DFT results

Calculations on an In atom (bonded to 5 O; 3.95 Å from the defect) at interstitial H (charge +1; as a hydroxyl; nearest metals Zn at 2.5 Å, Ga at 2.7 Å, In at 2.8 Å, Zn at 2.9 Å and Zn at 3.0 Å) in low-density a-InGaZnO4 model with ρ = 5.53 g·cm⁻³ with HSE06 on r2SCAN geometries (remark: such values missed their lab check, which had only other elements; a learned potential made the glass) yield a ¹¹⁵In NQCC (C_Q) of 319 MHz.